Computed values

Q: What does DFT (r2SCAN) give for an O atom (bonded to 4 In; 2.79 Å from the defect) at an O vacancy holding two H (charge +2; as one H on metal and a hydroxyl; the missing O was bonded to 4 In; nearest metals In at 2.1 Å, In at 2.3 Å, In at 2.3 Å, In at 2.7 Å and Zn at 3.7 Å) in amorphous In-Zn oxide (In:Zn = 2:1) (remark: such values missed their lab check; a learned potential made the glass)?
A: The ¹⁷O quadrupolar coupling constant C_Q is 3.12 MHz and the quadrupole asymmetry parameter η is 0.37.

Q: What does HSE06 on r2SCAN geometries give for an O atom (bonded to 2 In and 1 Ga; to 3 In and 1 Ga without the defect; 2.95 Å from the defect) at interstitial H (charge +1; as a hydroxyl; nearest metals Ga at 2.4 Å, Ga at 2.5 Å, In at 2.7 Å, Ga at 2.9 Å and Ga at 3.0 Å) in In-Ga-Zn oxide (amorphous, 2:3:1 metal atomic ratio) (remark: such values missed their lab check; a learned potential made the glass)?
A: The ¹⁷O quadrupolar coupling constant C_Q is 3.46 MHz.

Q: What does HSE06 on r2SCAN geometries give for an O atom (bonded to 1 In, 1 Ga and 2 Zn; 2.85 Å from the defect) at an O vacancy (charge 0; the missing O was bonded to 2 In and 2 Zn; nearest metals In at 1.6 Å, In at 1.9 Å, Zn at 2.3 Å, Zn at 2.7 Å and Zn at 2.9 Å) in In-Ga-Zn oxide (amorphous, 5:1:6 metal atomic ratio) (remark: such values missed their lab check; a learned potential made the glass)?
A: The ¹⁷O quadrupolar coupling constant C_Q is -2.05 MHz.

Task: estimate the DFT (r2SCAN) result for an O atom (bonded to 1 In and 2 Ga; to 3 Ga without the defect; 3.94 Å from the defect) at an O vacancy holding one H (charge -1; as H on metal; the missing O was bonded to 1 In and 2 Ga; nearest metals Ga at 1.7 Å, In at 2.0 Å, Ga at 3.0 Å, Ga at 3.5 Å and Ga at 3.5 Å) in In-Ga-O in the amorphous phase (In:Ga at. ratio 1:1) (remark: such values missed their lab check; a learned potential made the glass; it may ionize in a larger cell; metals trap two of the electrons, and in HSE06 such forms are almost never as stable as charge +1; includes a lasting rearrangement of the glass).
Answer: ¹⁷O quadrupolar coupling constant C_Q 3.99 MHz and quadrupole asymmetry parameter η 0.74

Q: What does LAK on r2SCAN geometries give for an O atom (bonded to 3 In and 1 Ga; 2.60 Å from the defect) at an O vacancy with one H 2.8 Å away (charge -1; as H on metal; the missing O was bonded to 3 In and 1 Ga; the metals nearest to the vacant site are Ga at 1.4 Å, In at 2.0 Å, In at 2.5 Å, In at 3.6 Å and Ga at 3.9 Å) in In-Ga-Zn oxide (amorphous, 3:1:1 metal atomic ratio) (remark: such values missed their lab check; a learned potential made the glass; metals trap two of the electrons, and in HSE06 such forms are almost never as stable as charge +1)?
A: The ¹⁷O quadrupolar coupling constant C_Q is -2.56 MHz.

Task: estimate the DFT (r2SCAN) result for an O atom (bonded to 1 In, 1 Ga and 1 Zn; 2.97 Å from the defect) at an O vacancy (charge +2; the missing O was bonded to 1 In, 1 Ga and 2 Zn; nearest metals Zn at 2.6 Å, In at 2.6 Å, Ga at 2.7 Å, Zn at 2.8 Å and Ga at 3.2 Å) in amorphous In-Ga-Zn oxide (In:Ga:Zn = 1:1:4) (remark: such values missed their lab check; a learned potential made the glass).
Answer: ¹⁷O quadrupolar coupling constant C_Q 4.51 MHz and quadrupole asymmetry parameter η 0.78

Task: estimate the DFT (r2SCAN) result for an O atom (bonded to 2 In and 1 Ga; 3.76 Å from the defect) (the lower in coupling of 2 such) at interstitial H (charge +1; as a hydroxyl; nearest metals Ga at 2.2 Å, Ga at 2.4 Å, Ga at 2.5 Å, In at 2.9 Å and Ga at 3.3 Å) in In-Ga-O in the amorphous phase (In:Ga at. ratio 1:2) (remark: such values missed their lab check; a learned potential made the glass).
Answer: ¹⁷O quadrupolar coupling constant C_Q 4.82 MHz and quadrupole asymmetry parameter η 0.54

Task: estimate the LAK on r2SCAN geometries result for an O atom (bonded to 1 In, 1 Ga and 2 Zn; 2.95 Å from the defect) at an O vacancy holding two H (charge +2; as one H on metal and a hydroxyl; the missing O was bonded to 1 Ga and 3 Zn; nearest metals Ga at 1.6 Å, Zn at 2.1 Å, Zn at 2.1 Å, Zn at 2.6 Å and In at 3.4 Å) in amorphous In-Ga-Zn oxide (In:Ga:Zn = 1:3:6) (remark: such values missed their lab check; a learned potential made the glass).
Answer: ¹⁷O quadrupolar coupling constant C_Q 2.90 MHz

Task: estimate the HSE06 on r2SCAN geometries result for an O atom (bonded to 2 In, 1 Ga and 1 Zn; 3.59 Å from the defect) at an O vacancy holding one H (charge -1; as H on metal; the missing O was bonded to 3 In and 1 Zn; nearest metals In at 1.6 Å, In at 2.0 Å, Zn at 2.1 Å, In at 2.7 Å and In at 3.4 Å) in amorphous In-Ga-Zn oxide (In:Ga:Zn = 5:1:3) (remark: such values missed their lab check; a learned potential made the glass; it may ionize in a larger cell; metals trap two of the electrons, and in HSE06 such forms are almost never as stable as charge +1).
Answer: ¹⁷O quadrupolar coupling constant C_Q 3.93 MHz

Q: What does HSE06 on r2SCAN geometries give for an O atom (bonded to 4 In; 3.40 Å from the defect) at an O vacancy (charge +2; the missing O was bonded to 4 In; nearest metals In at 2.1 Å, In at 2.2 Å, In at 2.4 Å, In at 2.6 Å and In at 3.5 Å) in In-Ga-O in the amorphous phase (In:Ga at. ratio 3:1) (remark: such values missed their lab check; a learned potential made the glass; the structure isn't a minimum in HSE06)?
A: The ¹⁷O quadrupolar coupling constant C_Q is -3.64 MHz.

Task: estimate the HSE06 on r2SCAN geometries result for an O atom (bonded to 3 Ga; 3.15 Å from the defect) at an O vacancy (charge +2; the missing O was bonded to 1 In and 2 Ga; nearest metals In at 2.3 Å, Ga at 2.5 Å, Ga at 2.9 Å, Ga at 3.1 Å and Ga at 3.3 Å) in In-Ga-O in the amorphous phase (In:Ga at. ratio 1:5) (remark: such values missed their lab check; a learned potential made the glass; includes a lasting rearrangement of the glass).
Answer: ¹⁷O quadrupolar coupling constant C_Q 6.31 MHz

Task: estimate the DFT (r2SCAN) result for an O atom (bonded to 1 Ga and 3 Zn at 1.84 to 2.10 Å) in Ga-Zn-O in the amorphous phase (Ga:Zn at. ratio 1:1) (defect-free, quenched sample 8) (remark: such values missed their lab check; a learned potential made the glass).
Answer: ¹⁷O quadrupolar coupling constant C_Q -3.14 MHz and quadrupole asymmetry parameter η 0.34

Task: estimate the DFT (r2SCAN) result for an O atom (bonded to 3 Ga at 1.84 to 2.10 Å) in Ga-Zn-O in the amorphous phase (Ga:Zn at. ratio 2:1) (defect-free, quenched sample 8) (remark: such values missed their lab check; a learned potential made the glass).
Answer: ¹⁷O quadrupolar coupling constant C_Q 4.86 MHz and quadrupole asymmetry parameter η 0.89

Task: estimate the HSE06 on r2SCAN geometries result for an O atom (bonded to 3 Zn; 3.50 Å from the defect) at an O vacancy with one H 3.7 Å away (charge -1; as H on metal; the missing O was bonded to 4 Zn; the metals nearest to the vacant site are Zn at 1.3 Å, Zn at 1.7 Å, Zn at 1.7 Å, Zn at 2.8 Å and In at 3.3 Å) in amorphous In-Zn oxide (In:Zn = 1:3) (remark: such values missed their lab check; a learned potential made the glass; it may ionize in a larger cell; metals trap two of the electrons, and in HSE06 such forms are almost never as stable as charge +1; includes a lasting rearrangement of the glass).
Answer: ¹⁷O quadrupolar coupling constant C_Q 4.57 MHz

Q: What does DFT (r2SCAN) give for an O atom (bonded to 2 In, 1 Ga and 1 Zn; 3.01 Å from the defect) at an O vacancy (charge +2; the missing O was bonded to 2 In and 2 Zn; nearest metals Zn at 2.1 Å, In at 2.3 Å, In at 2.3 Å, Zn at 2.4 Å and Zn at 3.5 Å) in In-Ga-Zn oxide (amorphous, 2:1:3 metal atomic ratio) (remark: such values missed their lab check; a learned potential made the glass)?
A: The ¹⁷O quadrupolar coupling constant C_Q is -3.22 MHz and the quadrupole asymmetry parameter η is 0.51.

Q: What does HSE06 on r2SCAN geometries give for an O atom (bonded to 2 In and 1 Ga; 3.00 Å from the defect) at an O vacancy (charge 0; the missing O was bonded to 2 In and 1 Ga; nearest metals Ga at 1.6 Å, In at 1.9 Å, In at 2.6 Å, Ga at 3.1 Å and In at 3.6 Å) in In-Ga-O in the amorphous phase (In:Ga at. ratio 2:1) (remark: such values missed their lab check; a learned potential made the glass)?
A: The ¹⁷O quadrupolar coupling constant C_Q is 5.98 MHz.

Task: estimate the HSE06 on r2SCAN geometries result for an O atom (bonded to 3 In and 1 Zn at 2.09 to 2.23 Å) in In-Ga-Zn oxide (amorphous, 3:2:1 metal atomic ratio) (defect-free, quenched sample 5) (remark: such values missed their lab check; a learned potential made the glass).
Answer: ¹⁷O quadrupolar coupling constant C_Q 2.10 MHz

Task: estimate the HSE06 on r2SCAN geometries result for an O atom (bonded to 4 In; 3.76 Å from the defect) at interstitial H (charge +1; as a hydroxyl; nearest metals Zn at 2.5 Å, In at 2.6 Å, In at 2.7 Å, In at 2.9 Å and In at 3.1 Å) in In-Zn-O in the amorphous phase (In:Zn at. ratio 5:1) (remark: such values missed their lab check; a learned potential made the glass).
Answer: ¹⁷O quadrupolar coupling constant C_Q -2.38 MHz

Q: What does DFT (r2SCAN) give for an O atom (bonded to 4 Zn at 1.95 to 1.99 Å) in amorphous Ga-Zn oxide (Ga:Zn = 1:5) (defect-free, quenched sample 4) (remark: such values missed their lab check; a learned potential made the glass)?
A: The ¹⁷O quadrupolar coupling constant C_Q is 1.22 MHz and the quadrupole asymmetry parameter η is 0.83.

Q: What does HSE06 on r2SCAN geometries give for an O atom (bonded to 2 Ga and 1 Zn; 3.71 Å from the defect) at an O vacancy holding one H (charge -1; as H on metal; the missing O was bonded to 2 Ga and 1 Zn; nearest metals Ga at 1.5 Å, Ga at 1.5 Å, Zn at 2.0 Å, Zn at 3.8 Å and In at 3.8 Å) in amorphous InGaZnO4 (a-InGaZnO4) (remark: such values missed their lab check; a learned potential made the glass; metals trap two of the electrons, and in HSE06 such forms are almost never as stable as charge +1)?
A: The ¹⁷O quadrupolar coupling constant C_Q is 4.97 MHz.

Task: estimate the LAK on r2SCAN geometries result for an O atom (bonded to 4 In; 3.12 Å from the defect) at an O vacancy (charge 0; the missing O was bonded to 4 In; nearest metals In at 2.0 Å, In at 2.1 Å, In at 2.3 Å, In at 2.8 Å and In at 3.4 Å) in amorphous In2O3 (a-In2O3) (remark: such values missed their lab check; a learned potential made the glass; the structure isn't a minimum in HSE06; it may ionize in a larger cell).
Answer: ¹⁷O quadrupolar coupling constant C_Q -1.89 MHz

Q: What does HSE06 on r2SCAN geometries give for an O atom (bonded to 2 In and 2 Ga; 3.86 Å from the defect) at interstitial H (charge +1; as a hydroxyl; nearest metals Ga at 2.4 Å, Zn at 2.4 Å, Ga at 2.9 Å, Zn at 3.0 Å and In at 3.3 Å) in In-Ga-Zn oxide (amorphous, 2:1:2 metal atomic ratio) (remark: such values missed their lab check; a learned potential made the glass)?
A: The ¹⁷O quadrupolar coupling constant C_Q is 1.93 MHz.

Q: What does HSE06 on r2SCAN geometries give for an O atom (bonded to 2 In and 2 Zn; 2.94 Å from the defect) at an O vacancy holding one H (charge +1; as H on metal; the missing O was bonded to 3 In; nearest metals In at 1.9 Å, In at 2.3 Å, In at 2.6 Å, Zn at 3.3 Å and Zn at 3.3 Å) in In-Zn-O in the amorphous phase (In:Zn at. ratio 1:1) (remark: such values missed their lab check; a learned potential made the glass; includes a lasting rearrangement of the glass)?
A: The ¹⁷O quadrupolar coupling constant C_Q is 2.16 MHz.

Task: estimate the LAK on r2SCAN geometries result for an O atom (bonded to 2 In and 1 Ga; 3.76 Å from the defect) at interstitial H (charge -1; as H on metal; nearest metals In at 1.8 Å, Ga at 1.9 Å, Ga at 2.7 Å, Ga at 3.2 Å and In at 3.2 Å) in In-Ga-Zn oxide (amorphous, 2:1:1 metal atomic ratio) (remark: such values missed their lab check; a learned potential made the glass; the structure isn't a minimum in HSE06; usually not the lowest form at this charge; includes a lasting rearrangement of the glass).
Answer: ¹⁷O quadrupolar coupling constant C_Q 4.10 MHz